Calculations on AlC2Ta3 MAX phase with G0W0@r²SCAN yield a G0W0 quasiparticle lifetime of electrons 2 eV above the Fermi level of 12.0 fs, a single-shot GW inelastic MFP of excited electrons at 2 eV of 4.7 nm, a single-shot GW inelastic MFP of excited electrons at 5 eV of 0.8 nm, a G0W0 hole lifetime at 2 eV of 13.7 fs and a hot-hole inelastic mean free path λh at 2 eV from one-shot GW of 5.3 nm.
Calculations on triclinic AsIn3Te6 (space group P-1, No. 2) with DD-r²SCANH with spin-orbit coupling yield a calculated energy band gap of 0.79 eV.
With a fit to the RPA's screening (on r²SCAN's bands), we obtain for α-AlCaF5 a range-separation parameter μ of 1.47 Å⁻¹.
Calculations on monoclinic N7NaP4 (space group C2/c, No. 15) with Boltzmann equation in r²SCAN yield a wave-like tunneling fraction of the lattice thermal conductivity at 300 K from the Boltzmann transport equation with r2SCAN of 2.87 %, a r2SCAN Boltzmann-transport lattice thermal conductivity anisotropy (highest/lowest direction) at 300 K of 2.66, a κ_lat along the lowest-conductivity axis (T = 300 K, r²SCAN) of 10.91 W/mK, an average frequency-normalised phonon linewidth at 300 K (Boltzmann transport, r2SCAN) of 0.83 % and an average κL at 300 K (BTE, r2SCAN) of 19.10 W/mK.
With r2SCAN meta-GGA, we obtain for cubic HfO8Sr6 (space group Fm-3m, No. 225) a phononic thermal conductivity κph parallel to the crystallographic a axis at 300 K from the BTE at the r2SCAN level of 4.83 W/mK, a r2SCAN lattice thermal conductivity κL in the b direction at 300 K from the phonon Boltzmann equation of 4.83 W/mK, a phonon thermal conductivity along the c axis at 300 K from r2SCAN Boltzmann transport calculations of 4.83 W/mK, a thermal-conductivity-weighted median phonon mean free path at 300 K from r2SCAN BTE calculations of 43.9 nm, an isotopically pure average lattice thermal conductivity at 300 K (r2SCAN, BTE) of 4.85 W/mK and a four-phonon scattering fraction for heat-carrying modes at 300 K from the Boltzmann transport equation with r2SCAN of 4.9 %.
With r²SCAN+rVV10, we obtain for CuGaGeTe4 (space group I-4) a magnetic moment per atom of 0.00 Bohr magnetons per atom.
With r2SCAN meta-GGA, we obtain for Ti5Al2C3 (space group R-3m) a r2SCAN plasma frequency of 3.45 eV, an electrical resistivity of a square nanowire 8 nm wide at 300 K (r2SCAN) of 20.0 μΩ-cm, an electrical resistivity due to phonon scattering at 77 K, calculated with Ziman's formula and the r2SCAN functional of 0.94 μΩ-cm, an electron transport lifetime τtr at 300 K (Drude model, r2SCAN) of 26.3 fs, a temperature coefficient of the phonon-limited resistivity at 300 K in r2SCAN of 0.452 % per K and a resistivity anisotropy ρ_max/ρ_min (r2SCAN) of 7.09.
Calculations on rhombohedral B6GaO18Sr6Y (space group R-3, No. 148) with HSE06 hybrid DFT yield a cell volume per atom of 12.3 Å³/atom.
With Boltzmann equation in r²SCAN, we obtain for orthorhombic CuEr2RbS4 (space group Cmcm, No. 63) a wave-like tunneling fraction of the lattice thermal conductivity at 300 K from the Boltzmann transport equation with r2SCAN of 4.19 %, a r2SCAN Boltzmann-transport lattice thermal conductivity anisotropy (highest/lowest direction) at 300 K of 1.99, a κ_lat along the lowest-conductivity axis (T = 300 K, r²SCAN) of 2.49 W/mK, an average frequency-normalised phonon linewidth at 300 K (Boltzmann transport, r2SCAN) of 1.72 % and an average κL at 300 K (BTE, r2SCAN) of 3.37 W/mK.
With r2SCAN meta-GGA, we obtain for orthorhombic N2O3Zr3(100) surface (space group Cmcm, No. 63) an E_surf of 1.21 J m⁻².
Calculations on Tb6ScS8 (space group Fm-3m) with r2SCAN meta-GGA yield a D_calc of 6.25 g/cm3, a signed distance to the hull of all other phases (positive above) of -4 meV/atom and a density of states at the Fermi energy of 0.35 per eV per atom.
Calculations on CdGa10O16 (space group R3m) with r2SCAN meta-GGA yield a cell volume per atom of 10.7 Å³/atom.
With r2SCAN meta-GGA, we obtain for monoclinic Cu2Nb4O11 (space group Cc, No. 9) an enthalpy of formation of -2.43 eV/atom.
With r²SCAN+U, we obtain for monoclinic CrLiO6Si2 (space group C2/c, No. 15) (remark: the magnetic order is undecided) a magnetic moment per atom of 0.00 Bohr magnetons per atom.
With HSE06+D3, we obtain for HfSe3 (space group P21/m) a cell volume per atom of 22.3 Å³/atom.
Calculations on tetragonal Pb3SnTe4 (space group P4/mmm, No. 123) with r²SCANh yield an enthalpy of formation of -0.45 eV/atom.
With Meep, on r²SCAN, we obtain for monoclinic In7La3Pt4 (space group C2/m, No. 12) (gap: HSE06, wavelength: 193, period: 100, width: 30, height: 150) an extinction ratio of the wire-grid polarizer at 193 nm of 14.9 dB and a transmittance of the wire-grid polarizer at 193 nm of 27 %.
With r2SCAN meta-GGA, we obtain for SrAuP (space group P63/mmc) a D_calc of 7.54 g/cm3, a signed distance to the hull of all other phases (positive above) of -105 meV/atom, a cohesive energy (E_coh) of 3.91 eV/atom and a density of states at the Fermi energy of 0.04 per eV per atom.
Calculations on α-GeMg2O4 with Boltzmann equation in r²SCAN yield a wave-like tunneling fraction of the lattice thermal conductivity at 300 K from the Boltzmann transport equation with r2SCAN of 5.24 %, a r2SCAN Boltzmann-transport lattice thermal conductivity anisotropy (highest/lowest direction) at 300 K of 1.90, a smallest principal value of the lattice thermal conductivity tensor at 300 K from the Boltzmann transport equation with r²SCAN of 5.31 W/mK, an average frequency-normalised phonon linewidth at 300 K (Boltzmann transport, r2SCAN) of 1.55 % and an average lattice thermal conductivity at 300 K (r2SCAN) of 8.14 W/mK.
Calculations on the (310) surface of Rb2Ge2S5 (space group C2/c) with r2SCAN meta-GGA yield an E_surf of 0.18 J m⁻².
With r2SCAN meta-GGA, we obtain for trigonal CTi2 (space group R-3m, No. 166) (spin-orbit: if heavy) a r2SCAN logarithmically averaged phonon energy ħω_log, with the spin-orbit coupling correction if any of 28.4 meV, a clean-limit λL (r2SCAN, SOC-corrected where applicable) of 62 nm, a ξ_clean (r²SCAN, incl. spin-orbit coupling correction, if any) of 681 nm and a λep⟨(ħω)²⟩ in r²SCAN, including any correction for spin–orbit coupling of 578 meV².
With r2SCAN meta-GGA, we obtain for orthorhombic Cu2Ge3Sr3 (space group Cmcm, No. 63) a D_calc of 5.14 g/cm3, a signed distance to the hull of all other phases (positive above) of 36 meV/atom, a cohesive energy (E_coh) of 3.60 eV/atom and a density of states at the Fermi energy of 0.55 per eV per atom.
Calculations on Sb8S3 (space group R-3m) with rev-vdW-DF2 yield a calculated energy band gap of 0.00 eV.
Calculations on alpha-Pt2Si with Eliashberg theory (on r²SCAN's linear response, with PBEsol's spin-orbit correction) yield an electronic heat capacity coefficient calculated with r2SCAN, after any correction for spin-orbit interaction of 2.25 mJ/(mol K²), a superconducting transition temperature from anisotropic Eliashberg theory in r2SCAN, including any correction for spin-orbit coupling of 0.3 K, an EPC constant λ (r2SCAN, SOC-corrected where applicable) of 0.27, a Tc (iso. Eliashberg, r2SCAN, incl. any SOC correction) of 0.0 K, an electron–phonon coupling constant times mean square phonon energy of 117 meV² and a r2SCAN logarithmically averaged phonon energy ħω_log, with the spin-orbit coupling correction if any of 11.9 meV.